Computed values

## gaseous N2, name: nitrogen
G0W0@ωB97X-D3(BJ)//ωB97X-D3(BJ) results
remark: not checked against measurements
binding energy of occupied level 4 (counted from the highest, with levels of like energy grouped): 34.9 eV